* PtPdTe3Se [Cm, no. 8]: SCAN+rVV10 density of states within about 0.4 eV of the Fermi level 0.414 states/eV per atom
* HfSc3Ta4Ga4 [I4mm, no. 107], -3% uniaxial strain along [100]: HSE06 density of states within about 0.4 eV of the Fermi level 0.486 states/eV per atom, uniaxial stress, positive in tension -9.074 GPa
* MgTi2O4 [Cmcm, no. 63]: SOGGA11 density of states within about 0.4 eV of the Fermi level 0.427 states/eV per atom
* Y2FeZnC [P4/mmm, no. 123]: PBEsol density of states within about 0.4 eV of the Fermi level 0.483 states/eV per atom
* NiCuZnAl [Cmm2, no. 35]: PBEsol density of states within about 0.4 eV of the Fermi level 0.360 states/eV per atom
* Pd3AlGa2O6 [C2/m, no. 12]: vdW-DF-cx density of states within about 0.4 eV of the Fermi level 0.178 states/eV per atom
* TaCo2 [P-1, no. 2]: PBEsol density of states within about 0.4 eV of the Fermi level 0.878 states/eV per atom, spin polarisation near the Fermi level -6.18 %, highest zone-centre vibration of the computed cell 261.8 cm⁻¹, largest spin moment on one atom 0.269 μB
* Fe3GaZn2 [P6/mmm, no. 191]: HSE06 (remark: not the ground state) density of states within about 0.4 eV of the Fermi level 0.409 states/eV per atom, largest spin moment on one atom 2.931 μB